Simulation summary

Task: estimate the PET-OMat-S+D3(BJ) (machine-learned potential) result for Sc₃BrCl₂I₆ (Cm, #8).
Answer: highest zone-centre vibration of the computed cell 420.2 cm⁻¹ and energy of mixing from ScBrI2 and ScClI2 in the Cm structure 0.061 meV/atom

Task: estimate the rVV10 result for Bi₂As₃P₃S₁₂ (Pm, #6).
Answer: highest zone-centre vibration of the computed cell 449.9 cm⁻¹

Task: estimate the r2SCAN result for Na₂Al₂Se₃S (P1, #1).
Answer: highest zone-centre vibration of the computed cell 465.3 cm⁻¹ and energy of mixing from NaAlSe2 and NaAlS2 in the C2/c structure 2.842 meV/atom

Q: What does r2SCAN give for In₃As₂N (Cmc2₁, #36)?
A: The highest zone-centre vibration of the computed cell is 496.1 cm⁻¹ and the energy of mixing from InN and InAs in the P63mc structure is 67.56 meV/atom.

Task: estimate the MACE-MPA-0 (machine-learned potential) result for Ba₂CuO₃ (Immm, #71).
Answer: highest zone-centre vibration of the computed cell 441.0 cm⁻¹

Q: What does PBEsol give for Fr₂Na₃ICl₄ (Cm, #8)?
A: The highest zone-centre vibration of the computed cell is 218.3 cm⁻¹ and the energy of mixing from Fr2Na3I5 and Fr2Na3Cl5 in the C2/m structure is 17.65 meV/atom.

Q: What does Stillinger-Weber (force field) give for ordered Cd₀.₇₅Zn₀.₂₅Se (I4̄2m, #121)?
A: The highest zone-centre vibration of the computed cell is 301.1 cm⁻¹.

Task: estimate the HSE06 result for NiSc₂SiO₆ (R3̄, #148).
Answer: highest zone-centre vibration of the computed cell 772.5 cm⁻¹ and largest spin moment on one atom 1.744 μB

Task: estimate the r2SCAN result for Sr3CaRuN4 (P1).
Answer: highest zone-centre vibration of the computed cell 677.6 cm⁻¹

Q: What does r2SCAN give for Au₂MnZrSe₄ (Fmm2, #42)?
A: The highest zone-centre vibration of the computed cell is 255.4 cm⁻¹ and the largest spin moment on one atom is 4.395 μB.

Q: What does r2SCAN give for InGaPAs (Pmn2₁, #31)?
A: The highest zone-centre vibration of the computed cell is 355.9 cm⁻¹.

Task: estimate the PET-OMat-S (machine-learned potential) result for Nb₂Mo₃ (Fmmm, #69).
Answer: highest zone-centre vibration of the computed cell 250.8 cm⁻¹

Task: estimate the MACE-MPA-0 (machine-learned potential) result for Mg₂NiO₃ (Immm, #71) (under uniaxial strain of -0.5% in the [100] direction).
Answer: highest zone-centre vibration of the computed cell 516.7 cm⁻¹, energy relative to the unstrained cell 0.206 meV/atom and uniaxial stress, positive in tension -1.377 GPa

Task: estimate the PBEsol+U+D3(BJ)-ATM result for Sr₂TiSnO₆ (I4/m, #87).
Answer: highest zone-centre vibration of the computed cell 801.0 cm⁻¹

Q: What does PBEsol+D3 give for ordered Mg₀.₅Hg₀.₅Se (P4̄m2, #115) (remark: doubtful: it relaxed to a cell whose proportions differ from the given one's by over 8%)?
A: The highest zone-centre vibration of the computed cell is 312.9 cm⁻¹.

Q: What does PBEsol+D3(BJ) give for CuHg2AlSe4 (I-42m)?
A: The highest zone-centre vibration of the computed cell is 354.5 cm⁻¹.

Task: estimate the EAM (force field) result for PdPt₂Cu (P4/mmm, #123).
Answer: highest zone-centre vibration of the computed cell 223.0 cm⁻¹ and energy of mixing from Pd3Cu and Pt3Cu in the Pm-3m structure 28.77 meV/atom

Task: estimate the HSE06 result for barium orthostannate (P2₁/m, #11).
Answer: highest zone-centre vibration of the computed cell 688.5 cm⁻¹

Q: What does r2SCAN give for Cr3Si-type Mo₃Al?
A: The highest zone-centre vibration of the computed cell is 352.7 cm⁻¹, the Poisson's ratio (Hill average) is 0.270, the longitudinal speed of sound in a polycrystal is 6.891 km/s, the transverse speed of sound in a polycrystal is 3.866 km/s and the elastic Debye temperature is 517.4 K.

Task: estimate the PBEsol result for KClF (I4/mmm, #139).
Answer: highest zone-centre vibration of the computed cell 438.3 cm⁻¹

Task: estimate the HSE06 result for Cd₄SnSiO₈ (P2/m, #10).
Answer: highest zone-centre vibration of the computed cell 810.4 cm⁻¹

Task: estimate the HSE06 result for CuGaSeS (I2₁2₁2₁, #24).
Answer: highest zone-centre vibration of the computed cell 340.6 cm⁻¹

Task: estimate the r2SCAN result for hafnium dioxide (Pbcn, #60) (remark: doubtful: two programs disagree under PBEsol).
Answer: highest zone-centre vibration of the computed cell 786.8 cm⁻¹

Q: What does r2SCAN give for Li₃Au₃H₄F₂ (Cm, #8)?
A: The highest zone-centre vibration of the computed cell is 2209 cm⁻¹.